Computed values

With ωB97M-V without VV10//ωB97X-D3(BJ), we obtain for gaseous BiCl2 (name: bismuth dichloride) (remark: not checked against measurements) a mean static electronic polarizability ⟨α⟩ of 11.0 Å^3. With r2SCAN, we obtain for an O atom (bonded to 2 In and 1 Ga; to 3 In and 1 Ga without the defect; 3.84 Å from the defect) at an O vacancy (charge +2; the missing O was bonded to 1 In and 3 Zn; nearest metals Zn at 1.9 Å, Zn at 2.1 Å, In at 2.6 Å, Zn at 2.9 Å and Ga at 3.3 Å) in amorphous InGaZnO4 (cooled at 270 K/ps) (remark: not checked against measurements; a learned potential made the glass; includes a lasting rearrangement of the glass; without the cell's charged background, about 0.2 eV higher per unit of positive charge; with the core hole its sign may differ) an initial-state O 1s core-level binding energy shift relative to the O average in the defect-free film of 0.04 eV and an initial-state ΔBE(O 1s) vs. the same atom without the defect of -0.34 eV. Calculations on the reaction Hf* + 4 F* + 3 CH3OH(g) → Hf vacancy + HfF(OCH3)3(g) + 3 HF(g) at a top Hf atom (originally bonded to already come out onto the surface, 6.3 Å from its site, and has 6 F) on F-covered monoclinic HfO2(-111), 18.3 F atoms/nm² (in a rebuilt form of the surface, 1.31 nm² cell) with RPBE//r2SCAN+rVV10 (remark: r2SCAN+rVV10 missed its lab check on which materials etch; the surface has many rebuilt forms, and lower ones may exist; the surface is metastable, as it has a lower form) yield an energy of the overall reaction per atom removed of 2.52 eV. With PBEsol, we obtain for vacancy-compensated Nd-doped Pca2₁ Hf0.5Zr0.5O2, Nd on 12.5% of cation sites and vacancies on 3.12% of O sites (stress-free, one quasi-random Hf14Zr14Nd4O62 cell, uniform polarization reversal with oxygen crossing the cation planes, through Pbcm) (remark: the same calculation in r2SCAN+rVV10 missed its lab check; real films switch at far lower fields) an ideal coercive field from the steepest point of the switching energy profile, forward of 19.4 MV/cm and a homogeneous-switching coercive field from the path's steepest slope, backward of 29.0 MV/cm. Calculations on interstitial Pd in 4H-SiC [P63mc] with HSE06 (remark: a lower state may be missing; this method missed its lab check on levels) yield a zero-phonon line for electron capture in charge state +1 of 2.22 eV, a reorganization energy for electron capture by the q = +1 defect of 0.45 eV, an avg. phonon energy (e⁻ capture at q = +1) of 72 meV, a lower bound on the Huang–Rhys factor S for electron capture in charge state +1 of 6.2, a classical NMP barrier (e⁻ capture, initial charge state +1) of 1.76 eV and an Eem (radiative e⁻ capture, initial charge +1) of 1.78 eV. With r2SCAN+rVV10, we obtain for a C atom (bonded to 3 H and C) of intact adsorbed EtCOOH on pristine ruthenium (0001) substrate (coverage 0.99 per nm²) a carbon–hydrogen bond length of 1.09 angstrom, a d_C-C of 1.52 angstrom and a z coordinate relative to the highest non-hydrogen atom of the slab without adsorbate of 4.5 angstrom. Calculations on a Mn_Ge center in zinc blende GeSi with DD-RSH-CAM (remark: unreliable, as a larger cell changes the relaxation energy greatly; this method missed its lab check on levels) yield an avg. phonon energy (e⁻ capture at q = 0) of 34 meV. Calculations on hydrolytic Ge–Ge scission of Ge(GeH3)(SiH3)(OH)-GeH3, a cluster model for SiGe, in water (3 further explicit waters, in pure water, direct path with no adduct) with ωB97M-V/SMD//B3LYP-D4 (remark: this method missed its lab check; ωB97M-V's barriers for Ge and SiGe are far above those from measured etch rates) yield a largest free energy barrier at 25 °C measured from the reactants or any preceding minimum of 144.9 kJ mol⁻¹ and a base-10 logarithm of the per-bond Eyring rate (s⁻¹) in neat water at 25 °C of -12.6. With RPBE, we obtain for Si_Al substitution at the Σ3 (111)[1-10] STGB in CsCl-type RuAl (1.62 solute atoms per nm²) (remark: not checked against measurements; the solute's site lies off the boundary plane) a segregation energy from the same sort of site in bulk RuAl (negative if bound) at the most stable site of 0.05 eV. Calculations on an O atom (in C2H6HfO2; bonded to C and Hf; accepting an H bond from O; one of 2 alike) of the adsorbed product of the step O-H* + O-Hf(OMe)3* → (O)2Hf(OMe)2* + MeOH (earlier: Hf(OMe)4 monomer binds at O-H and loses OMe as MeOH) on OH-terminated amorphous SiO2 (4.1 OH nm⁻²) (coverage 0.69 per nm²) with PBEsol ΔSCF on r2SCAN+rVV10 geometries (remark: not checked against measurements; one small patch, and a learned potential made the glass; the surface is metastable, as it has a lower form; the product may have lower forms) yield an O 1s BE shift (ref. O bound to C and Hf in Hf(OMe)4 vapor) of 0.57 eV. Calculations on gaseous ZrF2(OH)2 (name: difluorodihydroxozirconium) with PBE0-D3(BJ)//ωB97X-D3(BJ) (remark: not checked against measurements; the ion is at best metastable; a dipole-bound anion wouldn't show in this basis) yield an AEA of -0.08 eV. Calculations on the reaction [C2H5O]* + Hf(NMe2)4 → NMe2* + [C2H5O]Hf(NMe2)3 (Hf(NMe2)4 = tetrakis(dimethylamido)hafnium) at a full inhibitor layer of ethanol (bound by EtOH + OH* → C2H5O* + H2O; 5.9 per nm²) on amorphous HfO2 surface with an OH density of 6.7 nm⁻² (1.19 nm² cell) with rev-vdW-DF2//r2SCAN+rVV10 (remark: not checked against measurements; from a constrained structure, not a true saddle; one patch of a glass that a learned potential made) yield an ETS relative to the separated reactants of 1.86 eV and an Ea from the adsorbed state of 2.54 eV.